Calculated properties

βII-lithium iron silicate by PBE+U => largest spin moment on one atom 3.720 μB
alpha-manganese sulfate, uniaxial [010] strain of +0.8% by GGA-PBE => largest spin moment on one atom 4.545 μB, energy relative to the unstrained cell 0.100 meV/atom, uniaxial stress, positive in tension 0.608 GPa; vs measured: unstrained MnSO4 (orthorhombic, Cmcm): ordered moment 4.8 μB (for Mn, 4.2 K)
lithium nickel vanadate (LiNiVO4) in Imma, #74 by PBE+U => largest spin moment on one atom 1.770 μB
Sc2RuFeO6 in R3 by r²SCAN => largest spin moment on one atom 3.952 μB